[r2SCAN on HSE06 geometries] ZrSiO4 (space group No. 141), silicon monovacancy, q = -3, S = 1/2, approximate Cs symmetry (remark: this charge is never the stable one): total oxygen spin population = 1.00 electrons, total silicon spin population = 0.01 electrons, total zirconium spin population = -0.01 electrons
[PBEsol on HSE06 geometries] alpha-quartz SiO2 (space group P3221), Sn on Si's site next to interstitial O, charge +1, spin 1/2, about C1 symmetry: total oxygen spin population = 1.00 electrons, total silicon spin population = 0.00 electrons, total tin spin population = 0.00 electrons
[r2SCAN on HSE06 geometries] wurtzite ZnO (space group P63mc), Si on Zn's site next to a vacancy of Zn, charge +1, spin 1/2, about C1 symmetry: total oxygen spin population = 0.92 electrons, total silicon spin population = 0.00 electrons, total zinc spin population = 0.08 electrons
[DD-PBE0 on HSE06 geometries] diamond cubic Si, zinc–oxygen defect pair (Zn_Si–O_i), q = -1, S = 1/2, approximate Cs symmetry: total oxygen spin population = 0.04 electrons, total silicon spin population = 0.82 electrons, total zinc spin population = 0.13 electrons
[r2SCAN on HSE06 geometries] rutile TiO2, titanium monovacancy, q = -3, S = 1/2, approximately C1 symmetry (remark: this charge is never the stable one): total oxygen spin population = 1.08 electrons, total titanium spin population = -0.08 electrons
[HSE06] monoclinic ZrO2 (space group P21/c), vacancy of O, charge +1, spin 1/2, on the O site with 3 Zr at a mean 2.09 Å, about C1 symmetry: total oxygen spin population = 0.32 electrons, total zirconium spin population = 0.68 electrons
[HSE06] tetragonal SrTiO3 (space group No. 140), vacancy–vacancy defect pair (V_O–V_Ti), defect charge -1, electron spin 1/2, O lattice site with 4 O–Sr and 2 O–Ti distances averaging 2.49 Å overall, symmetry approx. C1 (remark: this charge is never the stable one; some of the distortion may be the host's own): total oxygen spin population = 1.05 electrons, total strontium spin population = -0.01 electrons, total titanium spin population = -0.04 electrons
[r2SCAN on HSE06 geometries] rutile SnO2 (space group P42/mnm), Ti on Sn's site, charge +1, spin 1/2, about C2v symmetry: total oxygen spin population = 1.05 electrons, total tin spin population = -0.03 electrons, total titanium spin population = -0.02 electrons
[r2SCAN on HSE06 geometries] C-type Y2O3, oxygen self-interstitial, q = -1, S = 1/2, approximately C1 symmetry (remark: this charge is never the stable one): total oxygen spin population = 1.01 electrons, total yttrium spin population = -0.01 electrons